DFT results

With r2SCAN, we obtain for Ni8Ge2As in Immm an interband ε2 (0.5 eV) of 83, an interband ε2 (0.75 eV) of 60, an interband ε2 (1 eV) of 44, an interband ε2 (1.25 eV) of 40, an interband ε2 (1.5 eV) of 28 and an interband ε2 (2 eV) of 15.
Calculations on VBaNaO₄ in No. 63 with r2SCAN yield a mean electron mass of 2.00 electron masses.
Calculations on TaBaTlS₄ in No. 62 with r2SCAN+rVV10 yield a volume of 29 Å³ per atom.
With r2SCAN, we obtain for MoNaRbO₄ in No. 11 an energy of formation of -2.2 eV per atom.